crystal, space group, case, theory, remark, result
Ag4TaVP2O12, Cm, -, DFT (PBEsol), -, heat of formation -1.76 eV/atom
FeHf2Mn3, R-3m, "neutral Mn-on-Hf antisite defect (Mn_Hf), periodic cell with 24 atoms", HSE06 hybrid DFT, "doubtful: the average over energy may be far from the value at the Fermi level itself, and can even change the other way", "near-Fermi-level density of states (DOS, window half-width ≈ 0.4 eV) 0.389 states/eV per atom"
potassium cyanide(010) surface, Cc, film thickness 10.9 Å, optB86b-vdW, -, EA 1.32 eV
HfZrNb2N4, P3m1, "(11-20) surface, 6.1 Å film", r2SCAN+D3(BJ)-ATM, -, electron work function 3.87 eV